Q: What does harmonic transition-state theory on r²SCAN+rVV10//rev-vdW-DF2 give for the decomposition of surface-bound MoO$_2$I$_2$ to surface-bound MoOI$_2$ and O on Mo(110) with 10.7 coadsorbed NH per nm² (in-plane cell area 1.12 nm²) (remark: the same calculation in rev-vdW-DF2 missed its lab check on clean surfaces' barriers; the saddle has no imaginary mode on a rigid slab; the layer rearranges into a higher form than its reference, and a lower one may exist; may be too fast, as any rise to the separated fragments isn't counted)?
A: The log10 of the reaction probability per collision from the gas (300 °C, if the layer doesn't block it) is 0.0.

Task: estimate the harmonic transition-state theory on RPBE//rev-vdW-DF2 result for the reaction Ni(acac)2* → Ni(acac)* + acac* on Ni/Si-terminated NiSi(111) precovered with 2.6 Si per nm² (1.54 nm² cell, acac: acetylacetonate) (remark: DFT didn't follow the whole path; may be too fast, as any rise to the separated fragments isn't counted).
Answer: log10 of the reaction probability per collision from the gas (300 °C) -12.1

Task: estimate the harmonic transition-state theory on rev-vdW-DF2 result for the reaction AlCl3* → AlCl2* + Cl* on Al/Ir-terminated IrAl(110) precovered with 15.6 Ir per nm² (1.02 nm² cell) (remark: this method missed its lab check on clean surfaces' barriers; may be too fast, as any rise to the separated fragments isn't counted).
Answer: log10 of the reaction probability per collision from the gas (300 °C) 0.0

Q: What does harmonic transition-state theory on RPBE//rev-vdW-DF2 give for the reaction SiH4* → SiH3* + H* on Si-terminated tetragonal MoSi2(112) precovered with 9.7 F per nm² (1.24 nm² cell) (remark: the barrier may be too high, as the path starts above the reactants' lowest state; the surface itself rearranges; the layer rearranges into a higher form than its reference, and a lower one may exist; may include a further rebuilding of the surface)?
A: The log10 of the reaction probability per collision from the gas (300 °C, if the layer doesn't block it) is -15.2.